Calculated properties

RPBE ΔSCF on r2SCAN+rVV10 geometries predicts that a surface Ti atom (bonded to 3 O, and to 2 F of the adsorbate; 1.0 Å above the adsorbate-free surface's top heavy atom) beside reacted SF6 (split into F4S (with no bond to the surface) and 2 × F (on Ti)) on TiN(111), with a full layer of O in the places of the next N, and H on one O in three (coverage 1.08 per nm²) (remark: its lab check passed, but had no case like this; an idealized termination; its calibration, in a metal, may not carry over; other products may be lower) has a core-level Ti 2p3/2 binding energy (from the Fermi level, calibrated to one measured line) of 456.35 eV.
PBEsol ΔSCF on r2SCAN+rVV10 geometries gives a surface Ti atom (bonded to 7 Si, and to N of the adsorbate; 0.1 Å below the adsorbate-free surface's top heavy atom) beside intact adsorbed N2 on pristine (001) facet of C54-type TiSi2 (adsorbed at a surface density of 0.64 × 10¹⁴ per cm²) (remark: its lab check passed, but had no case like this; the thin slab distorts; the surface is metastable, as it has a lower form; its calibration, in a metal, may not carry over; a bond of the surface opens) a core-level Ti 2p3/2 binding energy (from the Fermi level, calibrated to one measured line) of 453.71 eV.